DFT results

r2SCAN, of the electrons alone, at long wavelengths gives monoclinic WO3 (P2/c) an optical birefringence of 0.301 and a n of 2.286. In the lab, WO3 (P21/c) shows a size of the birefringence of 0.42 (single crystal, 298 K, maximum birefringence, modified Chaulnes method) and a refractive index of 2.3.